* TiZrN2 (No. 166), neutral Zr on the Ti site (Zr(Ti)), 28-atom cell: r2SCAN electronic DOS in a window of about ±0.4 eV centered on the Fermi energy 0.382 states/eV per atom
* ZrHfCo4Ge4 (No. 65): PBE electronic DOS in a window of about ±0.4 eV centered on the Fermi energy 0.759 states/eV per atom
* Mo3Re (P4/mmm): r2SCAN electronic DOS in a window of about ±0.4 eV centered on the Fermi energy 0.760 states/eV per atom
* Nb2Si3C5 (R3m), Ta substituting for Nb (site 2 of 2), 16.7% Ta: PBEsol electronic DOS in a window of about ±0.4 eV centered on the Fermi energy 0.346 states/eV per atom
* IrPdGe (P4/nmm): r2SCAN electronic DOS in a window of about ±0.4 eV centered on the Fermi energy 0.633 states/eV per atom
* hcp Zn (No. 194): WC electronic DOS in a window of about ±0.4 eV centered on the Fermi energy 0.192 states/eV per atom
* NiBaS2 (No. 129): PBE electronic DOS in a window of about ±0.4 eV centered on the Fermi energy 0.525 states/eV per atom
* Ni3Co4Fe7 (No. 123), Zn atom occupying a Fe lattice site (Zn(Fe)) (site 3 of 4), 14.3% Zn: PBEsol electronic DOS in a window of about ±0.4 eV centered on the Fermi energy 0.943 states/eV per atom, spin polarization P close to the Fermi level -62.80 %, total spin moment per cell 24.83 Bohr magnetons, maximum local spin moment 2.764 Bohr magnetons